Calculated properties

Compound & Theory & Remark & Share of linked metal-oxygen polyhedra that share a corner [%] & Share of linked metal-oxygen polyhedra that share an edge [%] & Share of linked metal-oxygen polyhedra that share a face [%] \\
\hline
amorphous InGaZnO4 (cooled at 270 K/ps) & DFT (r2SCAN) & a learned potential made the glass & 80 & 20 & 0 \\
In-Ga-Zn-O in the amorphous phase, cation composition In:Ga:Zn = 1:3:6 & DFT (r2SCAN) & a learned potential made the glass & 87 & 13 & 0 \\
amorphous In-Sn-Zn oxide (In:Sn:Zn = 3:1:2) & DFT (r2SCAN) & a learned potential made the glass; not checked against measurements & 72 & 28 & 1 \\